Computed values

Within GGA-PBEsol, hexagonal americium trichloride [P6_3/m] is found to have a largest single-site spin moment (m_max) of 5.793 Bohr magnetons. orthorhombic BaGd2CoO5 [Immm] was studied in HSE, where its largest single-site spin moment (m_max) equals 6.931 Bohr magnetons. Within PBEsol+SOC, C on the N site (C_N) (next to 1 Zr) in tetragonal ordered BaZr0.5Ti0.5N2 [P4mm] (substitution level 1/16) is found to have a largest single-site spin moment (m_max) of 0.289 Bohr magnetons and a maximum magnitude of the site-projected orbital moment of 0.036 Bohr magnetons. Within LDA, monoclinic H2FePO5 [C2/c] (remark: not the ground state) is found to have a largest single-site spin moment (m_max) of 4.168 Bohr magnetons.